crystal, symmetry, functional, remark, net spin moment [μB per atom]
Bi12Ta3WO28, "P1, triclinic", r2SCAN meta-GGA, -, 0.00
Ba8Pt5, "R-3m, rhombohedral", r2SCAN meta-GGA, -, 0.00
Al2Ge2O7, "C2/c, monoclinic", HSE06 hybrid DFT, -, 0.00
Ti2VO4, "C2/m, monoclinic", HSE06 hybrid DFT, -, 0.00
BiAs3, "R-3m, rhombohedral", r2SCAN meta-GGA, -, 0.00
Sc4InS6, "Cmcm, orthorhombic", r2SCAN+rVV10, -, 0.00
kesterite Cu2BeSnS4, -, r2SCAN+rVV10, -, 0.00
Sc4Co3Pt, "Pmmm, orthorhombic", r2SCAN meta-GGA, -, 0.14
TaPd2Cu, "Pmmn, orthorhombic", r2SCAN meta-GGA, -, 0.00
Cu2BeCl4, I-42m, r2SCAN meta-GGA, -, 0.00
Zr6NiTe2, P-62m, r2SCAN meta-GGA, -, 0.00
C2S2F4, "Pbca, orthorhombic", HSE06+D3, -, 0.00
rubidium tribromoplumbate, "Cmcm, orthorhombic", r2SCAN+rVV10, -, 0.00
Sc4Fe3Ga16, "P4/mmm, tetragonal", r2SCAN meta-GGA, -, 0.00
Hf4C3, "R-3m, rhombohedral", DFT (PBEsol), -, 0.00
K2Zn3SiP4, Ibam, HSE06 hybrid DFT, -, 0.00
Cu2CrSe4, "P-42m, tetragonal", r2SCAN+rVV10, -, 0.00
Pd2AuGa, "I4/mmm, tetragonal", r2SCAN+rVV10, -, 0.00
Sr2CuN2, "I4/mmm, tetragonal", r2SCAN meta-GGA, the magnetic order is undecided, 0.00
LaAsP4, P21/m, r2SCAN+rVV10, -, 0.00
CdZn2O3, "Cmc21, orthorhombic", r2SCAN meta-GGA, -, 0.00
MgGeTeO6, "R3, rhombohedral", HSE06 hybrid DFT, -, 0.00
Mo2C, Pbcn, r2SCAN meta-GGA, -, 0.00
Sc5Sb2Se, "Pnma, orthorhombic", r2SCAN+rVV10, -, 0.00